DFT results

HSE run on ordered In₀.₈Al₀.₂N [Imm2, no. 44], +1.2% axial strain in the [010] direction finished: volume = 14.4 Å³/atom
r²SCAN run on In₃AlP₃As [Pmm2, no. 25] (remark: without LO-TO splitting) finished: highest zone-center phonon frequency = 394 cm-1